DFT results

a shorted capacitor of polar (Pca21) HfO2 (001) between W(110) electrodes, 8 cation planes thick, bcc W strained to fit the film, abrupt single-domain model, polarization counted from cubic fluorite, with 1/2 O added for each outermost cation at its top interface
functional: LDA on r2SCAN+rVV10 geometries
remark: not checked against measurements; such voltages were far off in lab checks, mostly with the wrong sign
built-in bias Vbi (TE minus BE electron barrier, D = 0): 0.00 V

Mo/o-Hf₀.₅Zr₀.₅O₂/Mo stack in short circuit ((001)-oriented Pca2_1 film, (110)-oriented metal), 8 cation planes thick, ordered alloy, bcc Mo strained to fit the film, abrupt single-domain model, polarization counted from cubic fluorite, with 1/6 O removed for each outermost cation at its top interface
functional: TASK on r2SCAN+rVV10 geometries
remark: not checked against measurements; such voltages were far off in lab checks, mostly with the wrong sign
built-in bias Vbi (TE minus BE electron barrier, D = 0): 0.08 V

a shorted capacitor of wurtzite Al0.67Sc0.33N (0001) between Ti-ended TiN(111) electrodes, 8 cation planes thick, ordered alloy with zigzag chains of the rarer cation, rock-salt TiN strained to fit the film, abrupt single-domain model, with 1/3 H added for each outermost cation at its top interface
functional: PBEsol on r2SCAN+rVV10 geometries
remark: not checked against measurements; the electrode is strained by up to 5.6%; such voltages were far off in lab checks, mostly with the wrong sign
built-in bias Vbi (TE minus BE electron barrier, D = 0): -0.11 V

Ru/o-Hf₀.₅Zr₀.₅O₂/Ru stack in short circuit ((111)-oriented Pca2_1 film, (0001)-oriented metal), 6 cation planes thick, ordered alloy, hcp Ru strained to fit the film, single domain, polarization counted from cubic fluorite, with Ga in place of all the outermost cations and 1/2 O removed for each outermost cation at its top interface
functional: LDA on r2SCAN+rVV10 geometries
remark: not checked against measurements; an interface reacted; such voltages were far off in lab checks, mostly with the wrong sign
built-in bias Vbi (TE minus BE electron barrier, D = 0): 0.43 V

shorted capacitor of wurtzite AlN (0001) on Pt(111) and under Ti-ended TiN(111), 8 cation planes thick, fcc Pt and rock-salt TiN strained to fit the film, abrupt single-domain model
functional: RPBE on r2SCAN+rVV10 geometries
remark: not checked against measurements; an electrode reconstructed; such voltages were far off in lab checks, mostly with the wrong sign
built-in bias Vbi (TE minus BE electron barrier, D = 0): -0.98 V

W/o-Hf₀.₅Zr₀.₅O₂/W stack in short circuit ((001)-oriented Pca2_1 film, (110)-oriented metal), 8 cation planes thick, ordered alloy, bcc W strained to fit the film, abrupt single-domain model, polarization counted from cubic fluorite, with 1/2 O removed and 1/2 N added for each outermost cation at its top interface
functional: TASK on r2SCAN+rVV10 geometries
remark: not checked against measurements; such voltages were far off in lab checks, mostly with the wrong sign
built-in bias Vbi (TE minus BE electron barrier, D = 0): -0.35 V

wurtzite Al₀.₆₇Sc₀.₃₃N(0001) capacitor with Ru(0001) electrodes under short-circuit boundary conditions, 8 cation planes thick, ordered alloy with zigzag chains of the rarer cation, hcp Ru strained to fit the film, abrupt single-domain model, with 1/3 N added for each outermost cation at its top interface
functional: PBEsol on r2SCAN+rVV10 geometries
remark: not checked against measurements; such voltages were far off in lab checks, mostly with the wrong sign
built-in bias Vbi (TE minus BE electron barrier, D = 0): 0.36 V

w-AlN(0001) capacitor (Pt(111) electrodes, shorted, V = 0), 8 cation planes thick, fcc Pt strained to fit the film, abrupt single-domain model, with 1 N removed and 1 O added for each outermost cation at its top interface
functional: LDA on r2SCAN+rVV10 geometries
remark: not checked against measurements; an electrode reconstructed; such voltages were far off in lab checks, mostly with the wrong sign
built-in bias Vbi (TE minus BE electron barrier, D = 0): -1.58 V

a shorted capacitor of polar (Pca21) Hf0.5Zr0.5O2 (001) between Ti-ended TiN(111) electrodes, 8 cation planes thick, ordered alloy, rock-salt TiN strained to fit the film, abrupt single-domain model, polarization counted from cubic fluorite, with 1 O added for each outermost cation at its top interface
functional: r2SCAN+rVV10
remark: not checked against measurements; a band edge is near the Fermi level in r2SCAN+rVV10, so carriers may spill into the film; electrons in the film probably pin an interface's barrier; such voltages were far off in lab checks, mostly with the wrong sign
built-in bias Vbi (TE minus BE electron barrier, D = 0): 0.35 V